B3 beryllium selenide, at 10 gigapascals by PBEsol => mean atomic volume 15.2 Å3/atom